Compound	Symmetry	Case	Theory	Remark	Result
α-cristobalite SiO2(101) with 4.9 single silanols per nm²	-	band of the twist of CH2 bonded to C and Zn (mixed with the rock of CH3 bonded to C; one mode per cell) at the reacting site after the step Hf-O-H* + ZnEt2 → Hf-O-ZnEt* + C2H6 (earlier: HfCl4 binds at O-H and loses Cl as HCl, then H2O replaces the grafted group's Cl with OH, releasing HCl (three times)), 1.6 nm² cell	rev-vdW-DF2	such values missed their lab check in r2SCAN+rVV10; the product may have lower forms	harmonic wavenumber 1212 cm-1
a-Ga-Zn-O (cation ratio Ga:Zn = 5:1)	-	O atom (bonded to 3 Ga; 2.82 Å from the defect) at an O vacancy (charge 0; the missing O was bonded to 2 Ga and 1 Zn; nearest metals Ga at 1.4 Å, Ga at 1.6 Å, Zn at 2.3 Å, Ga at 2.8 Å and Ga at 3.2 Å)	r2SCAN meta-GGA	such values missed their lab check; a learned potential made the glass	quadrupole coupling C_Q of ¹⁷O 5.18 MHz; field-gradient asymmetry η 0.32
wet-etch step in which HF in water breaks the Zr-O bond of the ZrO2 cluster model Zr(OH)3-OZr(OH)3	-	microsolvated by 4 additional H2O, etchant at 1 M, associative route (new group binds the metal first), not the lowest identified	r2SCAN-D4/SMD//B3LYP-D4	this method missed its lab check; the metal has fewer neighbors than in many solids, so may react far more easily than its film; the metal may hold too few waters; ωB97M-V's barriers on metals are below measured ones; forms with a further bridge, which can be much lower, were left out	Gibbs energy barrier at 25 °C (largest rise from the reactants or any minimum reached first) 46.6 kJ/mol
homogeneous gas-phase silylation step Al(CH3)2Cl + Si2Cl6 → Al(SiCl3)(CH3)Cl + SiCl3CH3	-	-	ωB97M-V//ωB97X-D3(BJ)	not checked against measurements	reaction enthalpy at 298 K -22.1 kJ/mol; Gibbs energy of reaction at 100 °C and 1 bar -27.6 kJ/mol; Gibbs energy of reaction at 200 °C and 1 bar -29.5 kJ/mol; Gibbs energy of reaction at 300 °C and 1 bar -31.5 kJ/mol; Gibbs energy of reaction at 400 °C and 1 bar -33.5 kJ/mol
IrO2	P42/mnm	Mg on Ir's site	r2SCAN meta-GGA	-	Bader charge of Mg 1.76 e; magnetic moment of Mg 0 μB; relaxation volume -0.8 Å³; shortest Mg-O distance 2.01 Å
hydroxylated α-Al2O3(0001) surface with 15.3 bridging OH groups per nm²	-	ordered monolayer of the aminosilane C15H35NOSi (O-H* + R-SiMe2(NMe2) → O-SiMe2R* + HNMe2, R = 11-hydroxyundecyl), 3.41 × 10¹⁴ molecules/cm², 2 per cell	rev-vdW-DF2	this kind of calculation missed its lab check	monolayer thickness (from the uncoated surface's top atom to the molecules', not counting H) 11.3 Å
hexagonal SiC (4H, P6₃mc) containing 7.6×10²⁰ Zn atoms/cm³ in place of 1.56% of the Si atoms	-	neutral dopant in a periodic supercell, hexagonal site with 4 C neighbors, undoped r2SCAN lattice parameters, 3m site symmetry, without SOC	HSE06 on r2SCAN geometries	not checked against measurements	theoretical band gap of the undoped host 3.136 eV
dangling bond of N3≡Ga• type near the Si3N4 interface with both polar faces of GaN	-	0.6 Å into the GaN from interface 1, the Ga face, (0001), of GaN against Si3N4, total charge 0, reaction: Ga• + HF → Ga-F + H	HISS	one path at one site in one model; the released atom ends up bonded, not free; an end point may not be fully relaxed; more than one step, with one saddle converged; not checked against measurements	energy of the transition state relative to the neutral dangling bond alone and HF in the gas 0.83 eV
Si–Si bond oxidation in SiH(SiH3)2-SiH3 (Si cluster model) by aqueous HO2⁻	-	stepwise oxidation mechanism, 2 additional explicit waters, etchant concentration 1 mol/L	ωB97M-V/SMD//B3LYP-D4	this method missed its lab check; the change with temperature is unreliable	Gibbs energy barrier at 80 °C (largest rise from the reactants or any minimum reached first) 65.0 kJ/mol; log10 of the Eyring rate per bond in s⁻¹ (80 °C, 1 mol/L of etchant) 3.2
ferroelectric orthorhombic hafnium oxide	-	silicon-on-hafnium substitution neighboring an oxygen interstitial, charge state +2, 3-fold coordinated O site, C1 symmetry	r2SCAN meta-GGA	-	mean distance from Si to 3 O neighbours (for the defect's Si) 1.674 Å; bond length O-O (the 2nd shortest at the defect) 1.485 Å; bond length O-O (the shortest at the defect) 1.462 Å; net spin moment 0 μB
Ir(100) with an adlayer of H atoms	-	slab cell with a surface area of 1.19 nm²	r2SCAN+rVV10//rev-vdW-DF2	-	mean formation energy per adsorbate (15.9 per nm², against H2(g)) -0.78 eV; mean formation energy per adsorbate (21.0 per nm², against H2(g)) -0.70 eV; mean formation energy per adsorbate (23.5 per nm², against H2(g)) -0.65 eV
hexagonal cobalt	P63/mmc	B atoms randomly occupying interstitial sites, defect-to-lattice-site ratio 12.0:100, initial spin moments aligned parallel, no thermal displacements, directional average	r2SCAN + Kubo-Greenwood on PBEsol geometries	not checked against measurements; functionals differ widely on it; from only two cells; many defects may have changed form on relaxing; a cell changed shape, which a film might not allow; this functional tends to overestimate metals' moments	residual resistivity of one spin channel alone (spin parallel to the starting moments) 81 μΩ cm; residual resistivity of one spin channel alone (spin antiparallel to the starting moments) 240 μΩ cm
dissociation of adsorbed RhCl(CO) into adsorbed RhCl and CO on the Al/Rh-terminated RhAl(110) surface bearing 4.0 Cl atoms per nm²	-	slab cell with a surface area of 1.01 nm²	rev-vdW-DF2	this method puts whole depositions too far uphill; the layer rearranges into a higher form than its reference, and a lower one may exist	reaction energy (each species adsorbed separately) 0.63 eV
a-In-Ga-O (cation ratio In:Ga = 2:1)	-	In atom (bonded to 5 O; to 6 O without the defect; 2.57 Å from the defect) at an O vacancy holding two H (charge +2; as one H on metal and a hydroxyl; the missing O was bonded to 2 In and 2 Ga; nearest metals Ga at 1.8 Å, Ga at 1.9 Å, In at 2.7 Å, In at 3.2 Å and Ga at 3.5 Å)	r2SCAN meta-GGA	such values missed their lab check, which had only other elements; a learned potential made the glass; includes a lasting rearrangement of the glass	quadrupole coupling C_Q of ¹¹⁵In 315 MHz; field-gradient asymmetry η 0.64
Ruddlesden-Popper Sr5Ti4O13 supercell (2 f.u.) in which Ba replaces 2 of the Sr atoms	-	lowest arrangement found, stress-free, space group Cm, the ideal Ruddlesden-Popper cell's axes a ≤ b	r2SCAN+rVV10	not checked against measurements; functionals disagree on whether it's polar; includes local shifts around the defects	mean polar displacement of Ti along a 0.024 Å; mean polar displacement of Ti along b 0.024 Å; mean polar displacement of Ti along c 0.005 Å
O vacancy decorated with 2 H atoms in the interfacial region of HfSiO4 on Si(001)	-	a-HfSiO4, 0.4 Å from interface 1 = upper Si(001) surface in contact with HfSiO4	HISS	one site in one model; not checked against measurements	binding energy (positive if bound) relative to 2 free H atoms (charge +1 before and after) 4.19 eV
bulk β (C2/m) Ga2O3	-	-	r2SCAN+rVV10	not checked against measurements	volume per cation 26.29 Å³
clean (110)-oriented molybdenum surface	-	one impact of a neutral 25 eV Kr atom, normal impact on a slab at 0 K, aimed 0.1 Å away from the topmost Mo, with a top Mo atom 0.10 Å off the incident axis and another Mo, 2.1 Å deep, 1.47 Å off it, signed depth from the topmost host atom, negative outward	r2SCAN molecular dynamics	one trajectory, not a mean	gain in potential energy (at 79.9 fs) 10.63 eV; gain in potential energy (at 119.8 fs) 16.68 eV; gain in potential energy (at 155 fs) 18.34 eV; gain in potential energy (at 191 fs) 14.25 eV; gain in potential energy (at 231.3 fs) 8.52 eV; gain in potential energy (at 690 fs) 6.77 eV
*Zn(C2H5)2Cl → *Zn(C2H5)2 + *Cl over W(110)	-	-	harmonic transition-state theory on optB88-vdW//rev-vdW-DF2	the same calculation in rev-vdW-DF2 missed its lab check on barriers; no saddle, as the path falls straight to the products	log10 of the backward rate constant in s⁻¹ (300 °C, per site at unit coverages) 0.2
disilicon dinitride oxide	-	primary Si recoil, sinoite structure, axes c < b < a, bonded to 3 N and 1 O, 200-atom cell at 0 K, recoil about 3° off [010] and 31° from pointing at a bonded neighbour, passing 0.9 Å from the N atom 1.5 Å ahead	r2SCAN molecular dynamics	-	greatest kinetic energy of any other atom (after a recoil of 42.8 eV) 10.0 eV; greatest kinetic energy of any other atom (after a recoil of 46.9 eV) 10.7 eV; greatest kinetic energy of any other atom (after a recoil of 51.4 eV) 11.4 eV
hexagonal gallium nitride	-	boron-on-gallium substitution neighboring lithium in an interstitial position, charge +1, Cs symmetry, local vibrational mode: the 3rd highest of 9, in a phonon gap	r2SCAN meta-GGA	its lab check passed, but had no case like this	isotope shift of the harmonic wavenumber (⁶Li in place of ⁷Li at the defect's Li) 0.7 cm-1; isotope shift of the harmonic wavenumber (¹⁰B in place of ¹¹B at the defect's B) 2.6 cm-1
homogeneous gas-phase protolytic reaction between SiH3F and H2 producing SiH4 and HF	-	-	transition-state theory with Eckart tunneling on PW6B95-D3(BJ)//ωB97X-D3(BJ)	the same calculation in ωB97M-V missed its lab check on rates	log10 of the rate constant in cm³ molecule⁻¹ s⁻¹ (100 °C, high-pressure limit) -44.9; log10 of the rate constant in cm³ molecule⁻¹ s⁻¹ (200 °C, high-pressure limit) -37.8; log10 of the rate constant in cm³ molecule⁻¹ s⁻¹ (300 °C, high-pressure limit) -33.2; log10 of the rate constant in cm³ molecule⁻¹ s⁻¹ (400 °C, high-pressure limit) -29.9
amorphous In-Ga-Zn oxide (In:Ga:Zn = 1:1:2)	-	O atom (bonded to 1 Ga and 3 Zn at 1.87 to 2.06 Å), defect-free, quenched sample 7	HSE06 on r2SCAN geometries	such values missed their lab check; a learned potential made the glass	quadrupole coupling C_Q of ¹⁷O -2.99 MHz
bilayer of H-WSeTe (Se-W-Te from the bottom) on H-WSeTe (Te-W-Se from the bottom) in AbA BcB stacking	-	registry given bottom first, anions in caps	r2SCAN+rVV10	not checked against measurements	interlayer spacing between the facing atomic planes 3.197 Å; electrostatic potential step (vacuum above minus below) -64.9 mV; interlayer shear mode of rigid layers 13.8 cm-1; interlayer breathing mode of rigid layers 23.9 cm-1; splitting of the top two valence bands at K 69 meV; mean electrostatic potential at the upper layer's atoms minus the lower's -64.1 mV